NbV3Au2 (Amm2); TPSS (remark: doubtful: it includes the strain energy of another functional's geometry); formation energy referenced to the Fmmm phases of Nb₂Au and V₂Au: 15.12 meV per atom